CrV2MoN4 in P3m1; PET-OMat-S (machine-learned potential); formation energy -0.85 eV per atom
ordered Sn0.5Si0.5O2 in P63mc; MACE-MPA-0 (machine-learned potential); highest zone-centre vibration of the computed cell 1084 cm⁻¹
Pt3SeTe5 in P31m; SG4 (remark: doubtful: it includes the strain energy of another functional's geometry); formation energy -0.38 eV per atom
Co2Ni3Si10 in I4/mmm, antimony substitutional on silicon (Sb_Si) (site 3 of 3), 5% Sb; r²SCAN; lattice constant a 3.815 Å; lattice constant c 27.01 Å; mean distance from the doped site to its 4 nearest neighbours 2.450 Å; change in volume per atom 3.324 %
orthorhombic perovskite barium plumbate, neutral interstitial xenon (Xe_i), 30-atom cell; HSE06; calculated gap between filled and empty levels 0.530 eV
PaP2 (protactinium diphosphide) in P4/nmm, neutral phosphorus vacancy defect (Vac_P) (8-fold site), 24-atom cell; LDA+SOC; density of states within about 0.4 eV of the Fermi level 1.019 states/eV per atom
CrRh2Co in I4/mmm, (100) slab, 7.4 Å film; HSE12s (remark: doubtful: it includes the strain energy of another functional's geometry); surface energy 1.91 J/m²
SiO2 (silicon dioxide) in P1; PBEsol; lattice constant a 4.930 Å; lattice constant b 7.102 Å; lattice constant c 7.106 Å
Sc4AuZnGa2 in R-3m, neutral antisite scandium on the gold sublattice (Sc_Au), 32-atom cell, from the pure elements; optB88-vdW (remark: doubtful: it includes the strain energy of another functional's geometry); formation energy 2.08 eV
GeSb4S7 in P21/m, P substituting for S (site 6 of 7), 1 in 28; HSE06 (remark: doubtful: a hybrid seldom loses a moment, so this one has probably kept a false state from its start); calculated widest gap near the Fermi level 1.141 eV; calculated gap between filled and empty levels 0.000 eV; net spin moment of the cell 0.000 μB; largest spin moment on one atom 0.000 μB
AuIn8Bi2, (100) film, about 8 Å thick (on the ordered crystal's own axes), with Ga for the outermost In; HSE06; calculated band gap 0.00 eV
Ti4ZnInO2 in P-6m2, neutral titanium vacancy defect (Vac_Ti) (site 2 of 2), 32-atom cell, from the pure elements; PBEsol; formation energy 1.48 eV
Ag2GeS3 in Cc, (010) slab, 12.1 Å film; rev-vdW-DF2 (remark: doubtful: it includes the strain energy of another functional's geometry); surface energy 0.46 J/m²
CaAg4Al8Si in P4mm; r²SCAN; density of states within about 0.4 eV of the Fermi level 0.266 states/eV per atom
tetragonal germanium oxide, rhodium substitutional on germanium (Rh_Ge), 1 in 8; r²SCAN; calculated widest gap near the Fermi level 1.490 eV; calculated gap between filled and empty levels 0.232 eV [measured: undoped GeO2 (rutile, P42/mnm): band gap 4.68 eV]
MnRhP in Pnma, (001) slab, 3.5 Å film; PBEsol; density of states within about 0.2 eV of the Fermi level 0.613 states/eV per atom; spin polarisation near the Fermi level -9.88 %; largest spin moment on one atom 3.675 μB
FeCoAl2 in P4/mmm, Ga substituting for Co, 1 in 8; PBEsol+DMFT; largest lasting moment of a d shell in the paramagnet 0.355 μB; largest instantaneous moment of a d shell 1.653 μB
Ca3Ag2F8 in P2/m, (100) slab, 20.0 Å film; OFR2; electron affinity 3.47 eV
Pt3PdTe8 in C2/m, S substituting for Te (site 1 of 3), 1 in 24; r²SCAN; lattice constant a 10.88 Å; lattice constant b 8.061 Å; lattice constant c 8.858 Å; mean distance from the doped site to its 3 nearest neighbours 2.497 Å; change in volume per atom -0.572 %
Cu3Au-type VPt3, (311) slab, 5.8 Å film; PBEsol; work function 5.03 eV
TiPtS3Se in Cm, neutral platinum vacancy defect (Vac_Pt), 36-atom cell; HSE06+D3(BJ); calculated widest gap near the Fermi level 1.137 eV; calculated gap between filled and empty levels 1.137 eV
Ti2VSe6 in C2/m, ultrathin sheet, 1 layer; optB88-vdW; density of states within about 0.2 eV of the Fermi level 0.503 states/eV per atom; spin polarisation near the Fermi level 74.82 %; largest spin moment on one atom 1.210 μB
ordered MgS0.5Se0.5 in Pmmn, (100) slab, 7.5 Å film; PBEsol; surface energy 0.85 J/m²
hexagonal Pt<sub>2</sub>Sn<sub>3</sub> in P6<sub>3</sub>/mmc, Re dopant on a Sn site (6-fold site), with 16.7% rhenium; HSE06; density of states within about 0.4 eV of the Fermi level 0.249 states/eV per atom; spin polarisation near the Fermi level 23.44 %; net spin moment of the cell 1.84 μB; largest spin moment on one atom 2.003 μB
NbFeNiGa in F-43m, neutral gallium vacancy defect (Vac_Ga), 32-atom cell; PBEsol; density of states within about 0.4 eV of the Fermi level 0.783 states/eV per atom; spin polarisation near the Fermi level 5.32 %; net spin moment of the cell 10.05 μB; largest spin moment on one atom 1.082 μB
ScZrZn2 in Fm-3m, neutral antisite zirconium on the scandium sublattice (Zr_Sc), 32-atom cell, from the pure elements; r2SCAN+SOC; formation energy 0.05 eV
Y2SnN in P63/mmc, (10-10) slab, 15.1 Å film; PBEsol; density of states within about 0.2 eV of the Fermi level 0.491 states/eV per atom
La2PTe in R3m, (11-20) slab, 4.2 Å film; HSE06 (remark: doubtful: it includes the strain energy of another functional's geometry); surface energy 0.85 J/m²
Zr4TaN4 in I4/m, (001) slab, 9.2 Å film; r²SCAN; work function 2.95 eV
Al2O3 (aluminium oxide) in P63/mmc, neutral aluminum vacancy defect (Vac_Al) (6-fold site), 40-atom cell, Al-rich; vdW-DF-C09 (remark: doubtful: it includes the strain energy of another functional's geometry); formation energy 11.83 eV
Ti2MnIr2CoAl2 in P-4m2, iron substitutional on manganese (Fe_Mn), 1 in 4; PBEsol; density of states within about 0.4 eV of the Fermi level 0.384 states/eV per atom; spin polarisation near the Fermi level 24.34 %; net spin moment of the cell 1.114 μB; largest spin moment on one atom 0.471 μB
Pb2HgS3 in C2/m, (100) surface, 18.0 Å film; HSE06; calculated band gap 1.25 eV